Computed values

Crystal	Case	Theory	Remark	Result
gas-phase protolysis Ru(C2H5)Cp(CO)2 + HN(CH3)2 → Ru(N(CH3)2)Cp(CO)2 + C2H6	-	transition-state theory with Eckart tunneling on PW6B95-D3(BJ)//ωB97X-D3(BJ)	the same calculation in ωB97M-V missed its lab check on rates	log10(k∞/cm³ molecule⁻¹ s⁻¹) at 100 °C -45.7; log10(k∞/cm³ molecule⁻¹ s⁻¹) at 200 °C -39.5; log10(k∞/cm³ molecule⁻¹ s⁻¹) at 300 °C -35.2; log10(k∞/cm³ molecule⁻¹ s⁻¹) at 400 °C -32.2
amorphous InGaZnO4 (cooled at 270 K/ps)	H atom (neighbours Ga at 1.58 Å (which has 3 O); nearest O at 2.78 and 2.79 Å) at an O vacancy holding one H (charge +1; as H on metal; the missing O was bonded to 2 In and 1 Ga; nearest metals Ga at 1.9 Å, In at 2.1 Å, In at 2.5 Å, Ga at 3.5 Å and In at 3.5 Å)	LAK on r²SCAN geometries	such values missed their lab check, which had only other elements; a learned potential made the glass	²H quadrupole coupling constant C_Q 0.075 MHz; electric-field-gradient (EFG) asymmetry η 0.07
gas-phase dissociative ionization e⁻ + ZnMeCl → ZnCl + CH3⁺ + 2 e⁻	-	PBE0-D3(BJ)//ωB97X-D3(BJ)	not checked against measurements	thermochemical reaction threshold ΔE(0 K) 13.09 eV
Σ3 (111)[1-10] symmetric tilt grain boundary in CsCl-type IrAl	pulled along its normal at 0 K with the lateral lattice held, 32-site bicrystal 4.2 Å across at its narrowest with boundaries 14 Å apart, 450 eV cutoff, strain counted from the clean bicrystal's length	r2SCAN	-	distance between the Al-Ir neighbours that the load stretches most (at the highest stress) 3.65 Å; radius of the largest void, to the nearest nucleus (at the highest stress) 2.3 Å; largest lateral slip between neighbouring atoms (at the highest stress) 0.0 Å
Al substituting for Ru at the asymmetric 35.4° grain boundary (1 -4 1)/(-11 -4 5) (Σ27) in CsCl-type RuAl	lowest arrangement found, 7.06 antisite atoms per nm²	r²SCAN + Landauer transport	this method missed its lab check on pure metals' clean boundaries; a lower structure may exist; may depend on the cell's size; may not be converged	Sharvin-corrected specific resistance 2.86 fΩ m²; ⟨R⟩ for electrons impinging from the (1 -4 1) grain 78.8 %; ⟨R⟩ for electrons impinging from the (-11 -4 5) grain 79.6 %; Landauer conductance divided by cross-sectional area 0.2773 ×10¹⁵ S/m²
gas-phase dissociation Al(NEt2)3⁻ → Al(NEt2)2 + NEt2⁻	-	ωB97M-V//ωB97X-D3(BJ)	not checked against measurements; the ion is at best metastable	E_diss at 0 K 3.10 eV
amorphous HfO2 film surface with an areal OH density of 6.7/nm²	reaction O-H* + Hf(MeCp)2Me(OMe) → O-Hf(MeCp)2(OMe)* + CH4 (Hf(MeCp)2Me(OMe) = methoxo(methyl)bis(methylcyclopentadienyl)hafnium) at a full inhibitor layer of bis(dimethylamino)dimethylsilane (bound by SiMe2(NMe2)2 + H* → SiC4H12N* + C2H7N; 1.7 per nm²), less one molecule per cell,, surface cell area 1.19 nm², p = 10 Pa	transition-state theory on rev-vdW-DF2//r²SCAN+rVV10	not checked against measurements; a spectator ligand has slipped on or left its metal; one patch of a glass that a learned potential made; with estimated vibrations	log10 of the rate constant from the adsorbed state in s⁻¹ at 250 °C -6.0
otherwise adsorbate-free Ge(001)-(2×1)	reaction SiH2Cl* → SiH2* + Cl* (decomposition of an adsorbed fragment; the group's Cl moves to a surface Ge atom that is three or more bonds from its site, and its Si atom bonds to a surface Ge atom that is two bonds from its site) at the two atoms of one dimer (Ge-SiH2Cl and Sn-Cl), 2.56 nm² supercell	rev-vdW-DF2//r²SCAN+rVV10	r2SCAN+rVV10 missed its lab check on barriers; a higher saddle may lie on the way; a lower path may exist; a state with two lone dangling bonds may have a lower, spin-polarized form; other bonds change too	reaction barrier 1.05 eV; reverse barrier height Eb,rev 0.30 eV